Computed values

We ran DFT (r2SCAN) on In2WN4 in Pnma and found that its energy of formation is -0.1 eV per atom. When Zr2GeO2 in Amm2 is calculated with DFT (r2SCAN), the energy of formation is -2.4 eV per atom. When Mg2Ti(CN2)N2 in P-3m1 is calculated with r2SCAN+rVV10, the energy of formation is -1.2 eV per atom. We ran DFT (r2SCAN) on YFe2C2 in Fddd and found that its energy of formation is -0.1 eV per atom.